Computed values

## La4Sn5Si2 (P2/m, No. 10)
r2SCAN results
elastic constant C11: 99.8 GPa
elastic constant C12: 42.5 GPa
elastic constant C13: 43.4 GPa
elastic constant C22: 101 GPa
elastic constant C23: 43.7 GPa
elastic constant C33: 98.9 GPa

## SrGd2PdO5 (P4/mbm, No. 127)
r2SCAN results
energy above the convex hull: 39 meV per atom
energy of cohesion: 6.00 eV per atom
mass density: 7.85 g/cm3

## TmNi4Au (F-43m, No. 216)
r2SCAN results
average spin moment per Ni atom including induced moments: 0.33 μ_B

## Rb3AgNp2O9 (P-3m1, No. 164)
r2SCAN results
energy above the convex hull: 77 meV per atom
energy of cohesion: 4.89 eV per atom
mass density: 6.70 g/cm3
formation energy with SOC: -2.310 eV per atom